DFT results

A surface O atom (bonded to H and Hf, and to Hf of the adsorbate; 0.1 Å above the adsorbate-free surface's top heavy atom) beside reacted Hf(NEtMe)4 (turned into C12H33HfN4 (with H from the slab, on O)) on amorphous HfO2 with 6.7 OH per nm² (coverage 0.42 per nm²) was studied in r²SCAN ΔSCF on r²SCAN+rVV10 geometries (remark: its lab check passed, but had no case like this; one small patch, and a learned potential made the glass; other products may be lower), where its BE(O 1s) relative to E_vac of the surface prior to adsorption (single-line experimental calibration) equals 536.08 eV, its E_B(O 1s) − E_B(substrate O 1s) equals 1.73 eV, its initial-state part of BE(O 1s) − BE(substrate O 1s) equals 0.70 eV and its relaxation contribution to the O 1s chemical shift with respect to the substrate peak equals 1.03 eV.
The band of the bend of OH bonded to In and Si (one mode per cell) at the reacting site before the step In-O-H* + HfCl4 → In-O-HfCl3* + HCl (earlier: InMe3 binds at O-H and loses Me as CH4, then H2O replaces the grafted group's Me with OH, releasing CH4 (twice)) on Q³ α-cristobalite SiO₂(101) surface (4.9 SiOH nm⁻²) (slab model with a cell area of 1.6 nm²) was studied in PBEsol (remark: such values missed their lab check in r2SCAN+rVV10), where its wave number (harmonic) equals 1231 1/cm.
The etch step CH3F(g) → CH3 (on 1 O) + F (on 3 Y) (CH3F breaking its C-F bond) on bare bixbyite Y2O3(111) (1.94 nm² cell) was studied in transition-state theory on RPBE//r²SCAN+rVV10 (remark: not checked against measurements), where its base-10 logarithm of the reaction rate in s⁻¹ per unoccupied site, starting from the gaseous reactant at 1 Torr and 250 °C equals -9.3, its base-10 logarithm of the reaction rate in s⁻¹ per unoccupied site, starting from the gaseous reactant at 1 Torr and 600 °C equals -4.3, its log base 10 of the per-second reaction rate constant of the adsorbed species at 25 °C equals -11.7, its log base 10 of the per-second reaction rate constant of the adsorbed species at 250 °C equals -1.4 and its log base 10 of the per-second reaction rate constant of the adsorbed species at 600 °C equals 4.1.
CH₃C(O)CHC(CH₂)O ligand transfer from adsorbed Mo(CH₃C(O)CHC(CH₂)O)(acac) to the Mo(111) surface leaving adsorbed Mo(acac) (acac: acetylacetonate) was studied in harmonic transition-state theory on rev-vdW-DF2 (remark: this method missed its lab check on barriers; close to its periodic image, so may depend on the cell's size; the barrier may be far too high, as the path may not begin at the reactant's lowest pose), where its log10 of the forward rate constant in s⁻¹ at 200 °C equals 6.1, its log10 of the forward rate constant in s⁻¹ at 300 °C equals 7.4, its log10 of the forward rate constant in s⁻¹ at 400 °C equals 8.2 and its log10 of the backward rate constant in site⁻¹ s⁻¹ at 300 °C and unit coverages equals 5.1.
a single In adatom on bare tetragonal W2N(001), of the β-Mo2N type was studied in r²SCAN+rVV10 (remark: this method missed its lab check on metal adatoms; the slab's magnetism may be an artefact; the surface is metastable, as it has a lower form), where its energy of adsorption from the free atom (negative for stable adsorption) equals -3.508 eV.
an N dangling bond (backed by three Ga) with added Cl near the interface of Si3N4 on the polar faces of Al0.25Ga0.75N (1.0 Å into the Al0.25Ga0.75N from interface 2, the N face, (000-1), of Al0.25Ga0.75N against Si3N4) was studied in r2SCAN (remark: one site in one model; a metastable level in HSE06; a lower structure may be missing; the passivant also bonds to other atoms; the passivant doesn't stay bonded at the defect; the defect moves or rebonds away from this site; the same calculation in HSE06 missed its lab check), where its E(0/-1) − E_V, with E_V of Al₀.₂₅Ga₀.₇₅N equals 1.57 eV.
Substitutional Fe on the Ge site at the Lomer dislocation core in Ge (Fd-3m) (Burgers vector 1/2⟨110⟩, line along ⟨110⟩, glide plane (001), core structure: 5/7 ring, one defect per 16.1 Å of line) was studied in r2SCAN (remark: the crystal between the cell's cores is strongly sheared), where its nearest-neighbor distance of Fe at the dislocation core, charge state -2 equals 2.48 angstrom, its Löwdin charge on Fe at the dislocation core in charge state -2 equals 0.92 e, its local magnetic moment of Fe at the dislocation core, charge state -2 (Hirshfeld partitioning) equals 3.34 μB, its distance from the dislocation core center to the most stable site, q = -2 equals 2.8 angstrom and its excess Voronoi volume of its most stable site in the clean dislocation core, for charge state -2 equals 22.3 %.
Within r²SCAN on HSE06 geometries, the Ga_{Al}-Oᵢ complex in α-Al₂O₃ (R-3c) (charge -1, spin 1/2, about C1 symmetry, nucleus: O with 3 Al at 1.81 to 1.96 Å and 1 Ga at 1.91 Å, 3.86 Å from the atom with the most spin) (remark: this charge is never the stable one) is found to have a nuclear quadrupole coupling constant of ¹⁷O of -2.48 MHz and a N↑ − N↓ in the atom's Voronoi cell of 0.049 electrons.